Simulation summary

Task: estimate the r2SCAN with semicore states result for an O atom (bonded to 1 In and 2 Ga at 1.86 to 2.12 Å) in amorphous In-Ga-Zn oxide (In:Ga:Zn = 2:2:1) (defect-free, quenched sample 8) (remark: such values missed their lab check; a learned potential made the glass).
Answer: oxygen-17 quadrupolar coupling C_Q 4.54 MHz

Task: estimate the r2SCAN-D4//ωB97X-D3(BJ) result for the gas-phase dissociative electron attachment e⁻ + Rh(cod) → Rh⁻ + cod (cod: 1,5-cyclooctadiene) (remark: not checked against measurements; an atom's spin-orbit lowering may be too small).
Answer: 0 K thermochemical limit for the reaction 2.14 eV

Task: estimate the LC-ωPBE-D3(BJ)/SMD//B3LYP-D4 result for Si-O bond breaking by H2PO4⁻(aq) in SiO2 modeled as a Si(OH)2F-OSiH3 cluster (3 further explicit waters, etchant at 1 mol/L, associative path) (remark: this method missed its lab check).
Answer: Gibbs free energy of the reactant complex relative to the separated reactants at 25 °C 2.9 kJ mol⁻¹, ΔG‡(TS1) vs. separated reactants (Si–O formation, 25 °C) 15.5 kJ mol⁻¹, relative Gibbs energy of intermediate 1 (adduct, 25 °C, separated reactants = 0) 3.5 kJ mol⁻¹, ΔG of the second intermediate vs. separated reactants (adduct, 25 °C) 41.2 kJ mol⁻¹, free energy at 25 °C of the third activated complex (cleavage of the Si-O bond) with the separated reactants taken as zero 46.3 kJ mol⁻¹ and ΔG of the product complex vs. separated reactants (25 °C) 12.8 kJ mol⁻¹

Q: What does harmonic transition-state theory on optB88-vdW//rev-vdW-DF2 give for the reaction CHNH2* → CNH2* + H* on Si-terminated ZrSi2(021) (axes c < a < b) (remark: the same calculation in rev-vdW-DF2 missed its lab check on barriers)?
A: The 200 °C forward rate constant, log10(k/s⁻¹) is 3.7, the 300 °C forward rate constant, log10(k/s⁻¹) is 5.4, the 400 °C forward rate constant, log10(k/s⁻¹) is 6.5 and the log10 of the reverse rate coefficient in s⁻¹ per surface site at 300 °C, for unit coverages of the reacting species is 6.8.

Q: What does rev-vdW-DF2 give for the band of the umbrella of CH3 bonded to Si (3 modes per cell) at the reacting site after the step SiMe3(NMe2) → SiMe3* + NMe2* on bare α-Al2O3(0001) (1.4 nm² cell) (remark: such values missed their lab check in r2SCAN+rVV10; the product may have lower forms)?
A: The harmonic freq. (intensity-weighted avg.) is 1223 cm-1.

Task: estimate the r2SCAN-D4//ωB97X-D3(BJ) result for the gas-phase ion-pair formation e⁻ + Si(NMe2)3(OEt) → Si(NMe2)3⁺ + OEt⁻ + e⁻ (remark: not checked against measurements).
Answer: 0 K thermochemical limit for the reaction 8.30 eV

Task: estimate the rev-vdW-DF2 result for the reaction CH3OH* → CH3* + OH* on Ir(211) (remark: not checked against measurements).
Answer: ΔE_rxn (species adsorbed separately) -1.19 eV

Task: estimate the r2SCAN meta-GGA result for nickel at the coincidence-lattice interface of rhodium (111) with the (0001) face of β-phase Si3N4 (one solute atom per 1.56 nm², matched at 25:3 surface cells, rotated by 30°, Si3N4 strained by 2% and 2%) (remark: not checked against measurements; an idealized interface, with no sites tried inside the Si3N4).
Answer: lowest segregation energy, referenced to a substitutional site in bulk Rh (negative values favour segregation) -0.33 eV

Q: What does PBEsol ΔSCF on r2SCAN+rVV10 geometries give for a surface O atom (bonded to Si, and to Al of the adsorbate; accepting an H bond from O; 0.2 Å below the adsorbate-free surface's top heavy atom) beside the adsorbed product of the step O-AlMe2* + O3 → O-AlMe(CH2-OOOH)* (earlier: AlMe3 monomer binds at O-H and loses Me as CH4) on α-cristobalite SiO2(101) with 4.9 Q³ silanols/nm² (coverage 0.61 per nm²) (remark: its lab check passed, but had no case like this; the product may have lower forms)?
A: The O 1s binding energy (referenced to the vacuum level of the adsorbate-free surface, calibrated to one measured line) is 537.05 eV and the O 1s core-level shift with respect to the substrate line is -0.89 eV.

Task: estimate the ωB97X-D3(BJ) result for the reactant complex of the gas-phase ligand exchange Cu(iPr-amd) + SiH2Cl2 → CuCl + SiH2ClN(C(CH3)(NCH(CH3)2))(CH(CH3)2) (singlet; iPr-amd: N,N'-diisopropylacetamidinate).
Answer: entropy relative to the separated reactants at 298 K and 1 bar -177.1 J/(mol K), internuclear distance R(Cu–Si) of the additional bond between the two reactant fragments 2.29 Å, Cu-Si Mayer bond order (extra bond between the reactants) 0.61, internuclear distance R(Cu–H) of the additional bond between the two reactant fragments 1.54 Å, Cu-H Mayer bond order (extra bond between the reactants) 0.44 and Hirshfeld charge of the first reactant fragment 0.08 e

Q: What does r2SCAN meta-GGA give for an O atom (bonded to 3 In; 3.47 Å from the defect) at an O vacancy holding one H (charge +1; as H on metal; the missing O was bonded to 2 In and 1 Ga; nearest metals In at 1.8 Å, In at 2.0 Å, Ga at 2.8 Å, In at 3.6 Å and Ga at 3.7 Å) in non-crystalline In-Ga oxide of metal composition In:Ga = 1:1 (remark: not checked against measurements; a learned potential made the glass; includes a lasting rearrangement of the glass; without the cell's charged background, about 0.2 eV higher per unit of positive charge; with the core hole its sign may differ)?
A: The O 1s XPS binding energy shift (initial-state approximation) referenced to the mean of all O sites in the defect-free film is -0.28 eV and the initial-state O 1s core-level binding energy shift relative to the same atom in the defect-free structure is -0.31 eV.

Q: What does DFT (PBEsol) give for Ta in Im-3m (in shear on (110) along [001], other stresses relaxed) (remark: not checked against measurements; in r2SCAN an instability sets in before the peak)?
A: The engineering shear strain at peak shear stress is 35 %.

Q: What does ωB97M-V/SMD//B3LYP-D4 give for Si-O bond breaking by NH2O⁻(aq) in SiO2 modeled as a SiF3-OSiH3 cluster (3 further explicit waters, etchant at 1 mol/L, associative path) (remark: this method missed its lab check; the change with temperature is unreliable)?
A: The activation free energy at 80 °C (largest rise from the reactants or any earlier minimum) is 57.7 kJ mol⁻¹ and the base-10 logarithm of the per-bond Eyring rate in s⁻¹ at 80 °C and an etchant concentration of 1 mol L⁻¹ is 4.3.

Task: estimate the r2SCAN+rVV10 result for a C atom (bonded to H and 2 C; one of 4 alike) of intact adsorbed benzotriazole on HfO2 (amorphous, 6.7 surface OH per nm²) (coverage 0.84 per nm²) (remark: one small patch, and a learned potential made the glass).
Answer: internuclear distance of the carbon-hydrogen bond 1.08 Å, min. C-C bond distance 1.38 Å, max. C-C bond distance 1.40 Å and height z (z = 0 at the top heavy atom of the adsorbate-free surface) -0.8 Å

Task: estimate the rev-vdW-DF2 result for AlHCl adsorbed on Al/Co-terminated CoAl(110).
Answer: shortest interfacial Al–Co bond, adsorbate Al to surface Co 2.31 Å, shortest adsorbate-surface Al-Al bond length 2.78 Å, shortest interfacial H–Co bond, adsorbate H to surface Co 1.53 Å, length of the Al–Cl bond in the adsorbed state 2.10 Å and length of the Al–H bond in the adsorbed state 2.00 Å

Q: What does binary-encounter-Bethe (BEB) theory on Hartree-Fock orbitals with an ωB97M-V threshold give for gaseous MoCp2H (name: bis(cyclopentadienyl)hydridomolybdenum) (remark: not checked against measurements; Hartree-Fock's electronic state may differ from DFT's)?
A: The σ_ion (total, electron impact, 8 eV) is 0.337 Å², the σ_ion (total, electron impact, 10 eV) is 1.19 Å², the σ_ion (total, electron impact, 12 eV) is 3.12 Å², the σ_ion (total, electron impact, 15 eV) is 6.00 Å², the σ_ion (total, electron impact, 20 eV) is 11.6 Å² and the σ_ion (total, electron impact, 30 eV) is 19.8 Å².

Task: estimate the r2SCAN-D4//ωB97X-D3(BJ) result for the gas-phase dissociative ionization e⁻ + RuCl2(OH) → RuCl2⁺ + OH + 2 e⁻ (remark: not checked against measurements; a ground state's spin is unsure).
Answer: 0 K thermochemical limit for the reaction 12.19 eV

Task: estimate the optB88-vdW//rev-vdW-DF2 result for C2H2 adsorbed on Al-terminated Al3Ti(110) (remark: the same calculation in rev-vdW-DF2 missed its lab check on binding energies).
Answer: adsorption free energy in the harmonic approximation at 200 °C and 10 Pa -0.98 eV, adsorption free energy in the harmonic approximation at 300 °C and 10 Pa -0.72 eV and adsorption free energy in the harmonic approximation at 400 °C and 10 Pa -0.46 eV

Q: What does HSE06 hybrid DFT give for an O vacancy near the interface of Hf0.5Zr0.5O2/SiO2 on the Si(001) substrate (0.1 Å into the amorphous SiO2 from interface 2, the first interface of SiO2 with Hf0.5Zr0.5O2, total charge +2, reaction: H in the O vacancy + H on a nearby anion → the vacancy + H2) (remark: one path at one site in one model; not checked against measurements)?
A: The energy of reaction (final minus initial state) is -0.81 eV.

Q: What does r2SCAN + Boltzmann transport with electron-phonon scattering give for L12 LiAl3 (remark: this method missed its lab check)?
A: The resistivity due to electron-phonon scattering at 295 K is 4.58 μΩ·cm and the electron mean free path λ at 295 K, from the ρλ product and the phonon-limited resistivity is 17.8 nm.

Task: estimate the HISS result for substitutional S on the O site in monoclinic indium gallium zinc oxide in P2/m, no. 10 (with its cations ordered, on the O site with 1 Ga + 3 In neighbours at a mean 2.15 Å, net spin 0 μB at charge +6 and 1 μB at charge +5, in a metastable form at charge +6) (remark: it has rearranged away from the named sites; the same atoms are lower as another defect; one charge is never the lowest (negative U); an unsure charge correction).
Answer: configuration coordinate displacement ΔQ for the +6/+5 transition 6.35 amu^½ Å and max. atomic displacement, +6/+5 0.52 Å

Task: estimate the r2SCAN meta-GGA result for an O atom (bonded to 2 Ga and 1 Zn; 3.08 Å from the defect) at an O vacancy holding one H (charge +1; as H on metal; the missing O was bonded to 2 Ga and 1 Zn; nearest metals Ga at 1.7 Å, Zn at 2.9 Å, Ga at 3.0 Å, Zn at 3.4 Å and Zn at 3.4 Å) in non-crystalline Ga-Zn oxide of metal composition Ga:Zn = 1:2 (remark: not checked against measurements; a learned potential made the glass; without the cell's charged background, about 0.2 eV higher per unit of positive charge; with the core hole its sign may differ).
Answer: O 1s XPS binding energy shift (initial-state approximation) referenced to the mean of all O sites in the defect-free film 0.25 eV and initial-state O 1s core-level binding energy shift relative to the same atom in the defect-free structure 0.15 eV

Task: estimate the unimolecular rate theory on ωB97M-V//PBE0-D3(BJ) result for gaseous MoF3 (10 Pa in 100 Pa of N2) (remark: this method missed its lab check on main-group rates).
Answer: common logarithm of the upper bound to the total one-step unimolecular thermal decomposition rate in s⁻¹ at 100 °C -59.2, common logarithm of the upper bound to the total one-step unimolecular thermal decomposition rate in s⁻¹ at 200 °C -43.9, common logarithm of the upper bound to the total one-step unimolecular thermal decomposition rate in s⁻¹ at 300 °C -34.0 and common logarithm of the upper bound to the total one-step unimolecular thermal decomposition rate in s⁻¹ at 400 °C -27.1

Q: What does rev-vdW-DF2 give for the reaction Cu(dmap)2* → Cu(CH3N(CH3)CH2C(CH3)O)(dmap)* + H* on Al-terminated θ-CuAl2(001) precovered with 5.5 CH3 per nm² (1.83 nm² cell, dmap: 1-dimethylamino-2-propoxide) (remark: this method missed its lab check on clean surfaces' barriers; the surface itself rearranges; the layer rearranges into a higher form than its reference, and a lower one may exist)?
A: The barrier height from the adsorbed reactant to the transition state is 1.92 eV and the transition-state energy referenced to the vapor-phase reactant is -1.71 eV.